Computed values

Crystal & Space group & Case & Functional & Remark & Binding energy of the solute–vacancy pair (positive values mean binding) [eV] \\
\hline
Ru₂Al₃ & I4/mmm, tetragonal & Co diffusion by exchange with a vacancy, substitutional on the Ru site, paired with V_Ru & PBEsol on r²SCAN geometries & not checked against measurements & 0.11 \\
RuSi & Pm-3m & V migration by the vacancy mechanism, on Si's site, paired with a vacancy of Si & r²SCAN & not checked against measurements; the lone guest isn't fully relaxed & 0.09 \\
Ta₂AlC & P6₃/mmc, hexagonal & Be diffusion by exchange with a vacancy, substitutional on the Al site, paired with V_Al & r²SCAN & not checked against measurements & -0.07 \\
RhAl & Pm-3m & Sc migration by the vacancy mechanism, on Rh's site, paired with a vacancy of Rh & PBEsol on r²SCAN geometries & not checked against measurements; may not be converged with the cell's size & 0.28 \\